DFT results

When an Y-on-Sn substitution (Y_Sn) in tetragonal rutile SnO2 is calculated with HSE06, the displacement of the Y atom from the lattice site (charge +1) is 0.32 Å.
We ran HSE06 on an Y-on-Hf substitution (Y_Hf) in t-HfO2 and found that its displacement of the Y atom from the lattice site (charge +1) is 0.11 Å.